Simulation summary

- Zr4O4TeS3 [Cm]: r²SCAN+D3(BJ) mean separation ⟨d⟩ between tellurium and its 16 closest neighbors 3.257 angstrom, mean separation ⟨d⟩ between sulfur and its 16 closest neighbors 3.164 angstrom